Simulation summary

Crystal  Space group  Functional  Result
trigonal Cs3Rb(TeO3)2  P-3m1  r2SCAN+rVV10  ⟨V_Bader⟩(Cs) 36.3 Å³; ⟨V_Bader⟩(Rb) 23.8 Å³; ⟨V_Bader⟩(Te) 26.7 Å³; ⟨V_Bader⟩(O) 18.6 Å³
orthorhombic VRhPd2  Pmmn  r2SCAN  DOS at EF 0.57 per eV per atom
monoclinic CaPdAl3  P21/m  r2SCAN  bare Drude plasma energy 4.86 eV; minimum principal-axis bare plasma energy ħω_p,min 3.72 eV; first (lowest) plasmon energy 14.29 eV; localized surface plasmon resonance quality factor −ε1/ε2 at 633 nm 0.41; percentage of solar radiation absorbed by an opaque slab 35 %; visible light transmission (VLT) through a 10 nm film 26 %
orthorhombic TeSe2  Cmmm  r2SCAN+rVV10  absorption cross section per particle volume (C_abs/V) for a small sphere immersed in water, 400 to 700 nm 17 μm²/μm³; absorption cross section per particle volume (C_abs/V) for a small sphere immersed in water, 700 to 1350 nm 2.1 μm²/μm³